otherwise hydrogen-terminated Si(001) 2x1 surface, reaction SiH2I2(g) → SiH2I* + I* (dissociative adsorption) at neighbouring atoms of two dimers in one row (bare Si and bare Si), slab model with a 2.36 nm² lateral cell / rev-vdW-DF2//r²SCAN+rVV10 (remark: r2SCAN+rVV10 missed its lab check on barriers; a barrierless path may exist) / activation barrier (from the adsorbed state) 0.02 eV / transition-state energy (relative to the separated reactants) -0.70 eV / reverse barrier 2.13 eV / overall barrier (largest rise from any state to a later one) 0.02 eV
wurtzite ZnO with Ce on 2.08% of the cation sites and compensating vacancies on 2.08% of the cation sites, stress-free, one quasi-random Zn46CeO48 cell / r²SCAN+rVV10 (remark: not checked against measurements) / electromechanical coupling kt² 9.5 %
amorphous-phase InGaZnO$_{4}$, reaction In-O + H2S → In-SH + H-O of one molecule with one In-O bond, one typical site with d(In–O) = 2.19 Å, CN(attacked In) = 6 O, CN(leaving O) = 4 In, ∠In–O–In = 108°, 112° and 139° to this bond / r²SCAN on r²SCAN+rVV10 geometries (remark: barely checked against measurements; a learned potential made the glass; other bonds change too; probably about 0.2 eV too low, to judge by coupled cluster on molecules; the search is unsure in glasses with a metal; the attacked bond doesn't fully break) / transition-state energy (relative to the free gas and the empty glass) 3.08 eV / activation barrier (from the molecule's lowest state beside the bond) 0.32 eV
(111) surface of aluminum, initially bare, with 4.8 bromine atoms added per square nanometer, recoil ejection of AlBr from the surface, AlBr kicked as a unit along the outward surface normal, shared ligands included, bound by 7 Al-Al and 1 Br-Al bonds, Al 3.38 Å below the topmost atom, 0.83 nm² supercell, T = 0 K, one 3.276 eV recoil trajectory / r²SCAN molecular dynamics / gain in potential energy (at 249.22 fs) 2.49 eV / gain in potential energy (at 331.03 fs) 2.81 eV / gain in potential energy (at 416.74 fs) 2.75 eV
clean wurtzite ZnO(10$\bar{1}$0), C atom (in C4H12NSi; bonded to 2 H, N and C; one of 2 alike) of the adsorbed product of the step SiH2(NEt2)2 → SiH2(NEt2)* + NEt2*, θ = 0.75 nm⁻² / r²SCAN ΔSCF on r²SCAN+rVV10 geometries (remark: its lab check passed, but had no case like this; the product may have lower forms) / core-level C 1s binding energy (from the vacuum level of the adsorbate-free surface, calibrated to one measured line) 291.38 eV
2H-WS$_{2}$, C$_{S}$ center, 2H polytype, at the measured lattice, charge -1, C3v symmetry, local vibrational mode: the 2nd highest of 2 / r²SCAN / isotope shift of the harmonic wavenumber (¹³C in place of ¹²C at the defect's C) -22.5 cm-1
orthorhombic ZrSi$_{2}$ (Cmcm), diffusion of interstitial Li, axis convention c < a < b / r²SCAN / Bader charge of Li (at the transition state) 0.81 e / magnetic moment of Li (at the transition state) 0 μB / relaxation volume (at the transition state) 14.5 Å³ / shortest Li-Si distance (at the transition state) 2.26 Å / shortest Li-Zr distance (at the transition state) 2.69 Å
Cu (Fm-3m), randomly placed Ni atoms on Cu sites, 25.0 per 100 lattice sites / GGA-PBEsol / density of states at the Fermi level 0.49 states/(eV atom)
the reaction ScI2* → ScI* + I* on Sc/Si-terminated ScSi(010) (axes c < a < b) / optB88-vdW//rev-vdW-DF2 (remark: this method puts whole depositions too far uphill) / reaction energy (each species adsorbed separately) 0.62 eV
dissociation of an isolated SnCl$_{3}$(OSiH$_{3}$) molecule into SnCl$_{2}$(OSiH$_{3}$) and Cl⁻ upon capture of a free electron / CCSD(T)//ωB97X-D3(BJ) (remark: not checked against measurements) / thermochemical threshold energy at 0 K 0.12 eV
substitutional Mn on the Pt site in freestanding 1T-PtSe$_{2}$ monolayer / HSE (remark: such sites, shapes and spins missed their lab check) / distance from the Mn atom to its nearest neighbour, Se (charge +1) 2.51 Å / Bader charge of the Mn atom (charge +1) 1.15 e / net spin moment (charge 0) 3 μB / distance from the Mn atom to its nearest neighbour, Se (charge 0) 2.52 Å / Bader charge of the Mn atom (charge 0) 1.17 e / net spin moment (charge -1) 4 μB
bare GaAs(110), N atom (bonded to 2 C and Hf, and to Ga of the surface; one of 2 alike) of intact adsorbed Hf(NMe2)4, coverage 0.74 per nm² / r²SCAN ΔSCF on r²SCAN+rVV10 geometries (remark: not checked against measurements) / core-level N 1s binding-energy shift (relative to N bonded to 2 C and Hf in gaseous Hf(NMe2)4) 0.77 eV / initial-state part of the N 1s shift (relative to N bonded to 2 C and Hf in gaseous Hf(NMe2)4) 2.47 eV / final-state (screening) part of the N 1s shift (relative to N bonded to 2 C and Hf in gaseous Hf(NMe2)4) -1.70 eV
C (Fd-3m), Mg on C's site next to interstitial C, charge -1, spin 1/2, about Cs symmetry, nucleus: C with 4 C at 1.49 to 1.56 Å, 2.25 Å from the atom with the most spin, mean of 2 alike / HSE / principal ¹³C hyperfine value (smallest in size) 30.0 MHz / principal ¹³C hyperfine value (middle in size) 30.7 MHz / principal ¹³C hyperfine value (largest in size) 41.4 MHz / core-polarization part of the isotropic ¹³C hyperfine coupling -2.81 MHz
aqueous-phase hydrolysis of the In-P linkage by water in the In(OH)$_{2}$(H$_{2}$O)-PH$_{2}$ cluster representing InP, no additional explicit H2O molecules, 1 mol/L etchant, hydrolytic route / LC-ωPBE-D3(BJ)/SMD//B3LYP-D4 (remark: this method missed its lab check; the metal has fewer neighbors than in many solids, so may react far more easily than its film; the metal may hold too few waters; ωB97M-V's barriers on metals are below measured ones) / Gibbs energy barrier at 25 °C (largest rise from the reactants or any minimum reached first) 94.0 kJ/mol / log10 of the Eyring rate per bond in s⁻¹ (25 °C, in pure water) -3.7
gas-phase ligand exchange via proton transfer ZrF$_{4}$ + CH$_{3}$CH(CH$_{3}$)OH → Zr(CH$_{3}$CH(CH$_{3}$)O)F$_{3}$ + HF / transition-state theory with Eckart tunneling on PW6B95-D3(BJ)//ωB97X-D3(BJ) (remark: the same calculation in ωB97M-V missed its lab check on rates; overstated, as the saddle lies below the reactants) / log10 of the rate constant in cm³ molecule⁻¹ s⁻¹ (100 °C, high-pressure limit) -14.4 / log10 of the rate constant in cm³ molecule⁻¹ s⁻¹ (200 °C, high-pressure limit) -14.6 / log10 of the rate constant in cm³ molecule⁻¹ s⁻¹ (300 °C, high-pressure limit) -14.7 / log10 of the rate constant in cm³ molecule⁻¹ s⁻¹ (400 °C, high-pressure limit) -14.7
lone Bi ad-atom on Fe(100) / RPBE (remark: the same calculation in r2SCAN+rVV10 missed its lab check on barriers) / hopping diffusion barrier in the easiest direction 0.676 eV / barrier for exchange with a surface atom 1.100 eV
beta-Si$_{3}$N$_{4}$ (P6$_{3}$/m), (Ge$_{Si}$ + P$_{Si}$) complex, μ$_{tot}$(q = +1) = 0 μB, μ$_{tot}$(q = 0) = 1 μB / HSE (remark: one charge is never the lowest (negative U); from an extrapolated curve; such barriers missed their lab check, and real ones can be far lower) / classical capture barrier from the configuration-coordinate curves (electron capture at charge +1) 0.01 eV
wet-etch step in which aqueous H$_{3}$O⁺ breaks the Si-Br bond of Si(SiH$_{3}$)$_{3}$-Br (a model cluster for silicon previously etched with a halogen) by acid hydrolysis, 2 added explicit waters, c(etchant) = 1 mol/L, along the associative path / ωB97M-V/SMD//B3LYP-D4 (remark: this method missed its lab check; probably too high, as the hydronium must stay beside the bond) / Gibbs energy of the reactant complex relative to the separated reactants (25 °C) 33.7 kJ/mol / Gibbs energy of the intermediate relative to the separated reactants (adduct, 25 °C) 56.1 kJ/mol / Gibbs energy of the product complex relative to the separated reactants (25 °C) 70.0 kJ/mol
the reaction Rh(acac)(CO)2* → Rh(CO)2* + acac* on Rh(211) precovered with 7.3 CO per nm², 1.78 nm² cell, acac: acetylacetonate / r²SCAN+rVV10//rev-vdW-DF2 (remark: the same calculation in rev-vdW-DF2 missed its lab check on clean surfaces' barriers; the slab's lower magnetic state isn't used; it binds differently on the clean surface) / energy of the transition state less that on the clean surface, both relative to the gas 2.12 eV
cubic RuSi (Pm$\bar{3}$m), diffusion of interstitial He / PBEsol + harmonic transition-state theory on rescaled r²SCAN geometries and vibrations (remark: not checked against measurements; the barrier differs much at the rougher settings that chose the path; most of the impurity would be trapped at vacancies, so a measured diffusivity would be lower) / log10 of the diffusivity in m²/s (100 °C) -12.7 / log10 of the diffusivity in m²/s (400 °C) -9.9 / log10 of the diffusivity in m²/s (800 °C) -8.6 / activation energy of diffusion (Arrhenius slope at 400 °C) 0.47 eV / log10 of the diffusion prefactor D0 in m²/s (400 °C) -6.4
C-site B near the boundary between SiO$_{2}$ and polar-face 4H-SiC, in 4H-SiC, 1.3 Å from Si-face SiO$_{2}$/4H-SiC(0001) interface 1, site coordinated by 4 Si / HISS (remark: one site in one model; the same calculation in HSE06 missed its lab check) / transition level above valence band of 4H-SiC (0/-1) 0.91 eV
Cu diffusion along the coincidence interface of Ru(0001) with Ta-terminated WC-type TaN(0001), 16:13 lattice match, 13.9° rotation, strains of 2.2% and 2.2% in TaN / RPBE (remark: the same calculation in r2SCAN missed its lab check; an idealized interface) / energy of the substitutional Cu above the most stable state of Cu there 0.00 eV
tetragonal ZrO$_{2}$ (P4$_{2}$/nmc), tetragonal structure, [110] uniaxial tensile stress, remaining stresses relaxed to zero / r²SCAN / transverse strain (along [001], at 1% tensile strain) -0.2 % / transverse strain (along [001], at 2.5% tensile strain) -0.3 %
an O vacancy near the interface of GeO2 on Ge(001), 0.4 Å into the amorphous GeO2 from interface 1 / HISS (remark: one site in one model; shallow levels aren't counted) / stable charge across the gap of Ge 0.00 e
wet-etch step in which aqueous OH⁻ breaks the Si-Ge bond of the SiGe cluster model Si(GeH$_{3}$)(OH)$_{2}$-GeH$_{3}$, 2 added explicit waters, c(etchant) = 1 mol/L, along the associative path / ωB97M-V/SMD//B3LYP-D4 (remark: this method missed its lab check) / electronic energy of the reactant complex relative to the separated reactants -86.3 kJ/mol / electronic energy of the first transition state relative to the separated reactants (Si-O forms) -36.7 kJ/mol / electronic energy of the first intermediate relative to the separated reactants (adduct) -83.6 kJ/mol / electronic energy of the second transition state relative to the separated reactants (Si-Ge breaks) -81.4 kJ/mol / electronic energy of the second intermediate relative to the separated reactants (with the bond broken and a new group on the center) -115.4 kJ/mol / electronic energy of the third transition state relative to the separated reactants (H transfer) -86.2 kJ/mol
polar orthorhombic (Pca21) HfO2 with La on 6.25% of the cation sites, compensating vacancies on 1.56% of the O sites and uncompensated vacancies on 3.12% of the O sites, stress-free, one quasi-random Hf30La2O61 cell, uniform polarization reversal with the polar and spacer layers swapping roles / LDA (remark: the same calculation in r2SCAN+rVV10 missed its lab check; an electronic state is unsure; real films switch at far lower fields) / intrinsic coercive field from the path's steepest slope (forward) 13.1 MV/cm / intrinsic coercive field from the path's steepest slope (backward) 8.3 MV/cm
reconstructed fluorinated β-Ga$_{2}$O$_{3}$(010) with terminal and bridging F, after replacing 2.2 O per nm² by 2 F each, removal of one surface atom as GaF3(g), periodic surface cell, 1.37 nm² in area / HSE06//r²SCAN+rVV10 (remark: not checked against measurements; a rebuilt layer, which a real surface needn't reach; an upper bound) / removal energy (at the easiest site found, with any ligands taken from the surface) 3.53 eV
gas-phase ligand exchange Co(EtCp)2 + AlH3 → CoH(EtCp) + AlH2(EtCp) / r²SCAN-D4//ωB97X-D3(BJ) (remark: not checked against measurements) / transition-state enthalpy at 298 K (relative to the separated reactants, doublet path, step 1 of 2) 15.9 kJ/mol
a-Ga-Zn-O (cation ratio Ga:Zn = 2:1), O atom (bonded to 2 Ga and 1 Zn; 2.82 Å from the defect) at an O vacancy (charge 0; the missing O was bonded to 2 Ga and 1 Zn; nearest metals Ga at 1.4 Å, Ga at 1.5 Å, Zn at 2.1 Å, Zn at 3.1 Å and Ga at 3.1 Å) / r²SCAN (remark: such values missed their lab check; a learned potential made the glass) / quadrupole coupling C_Q of ¹⁷O 6.10 MHz / field-gradient asymmetry η 0.17
Hf$_{0.5}$Zr$_{0.5}$O$_{2}$ (polar orthorhombic Pca2₁) doped with Sr on 3.12% of the cation sublattice and charge-balanced by vacancies on 1.56% of O sites, Zr$_{16}$Hf$_{15}$SrO$_{63}$ SQS supercell, one configuration, matched to the polar phase's (001) plane at +1% biaxial strain, own lowest-energy orientation / r²SCAN+rVV10 (remark: not checked against measurements) / shortest edge of the pseudocubic cell 5.024 Å / middle edge of the pseudocubic cell 5.097 Å / longest edge of the pseudocubic cell 5.314 Å
RhSi (Pnma), interstitial S, under 1 bar of S2, if no compound forms / r²SCAN+rVV10 on rescaled r²SCAN geometries (remark: not checked against measurements) / log10 of the solubility in S atoms per host atom (100 °C) -45.8 / log10 of the solubility in S atoms per host atom (400 °C) -27.9 / log10 of the solubility in S atoms per host atom (800 °C) -19.6
the aqueous cleavage of the Si-N bond of Si(OH)3-NHSi(NH2)3 (a cluster model of silicon nitride) by HF2⁻, 3 further explicit waters, etchant at 1 mol/L, associative path / ωB97M-V/C-PCM//B3LYP-D4 (remark: this method missed its lab check) / Gibbs energy of the reactant complex relative to the separated reactants (25 °C) 8.7 kJ/mol / Gibbs energy of the first transition state relative to the separated reactants (Si-F forms, 25 °C) 65.3 kJ/mol / Gibbs energy of the intermediate relative to the separated reactants (adduct, 25 °C) 7.8 kJ/mol / Gibbs energy of the product complex relative to the separated reactants (25 °C) -21.0 kJ/mol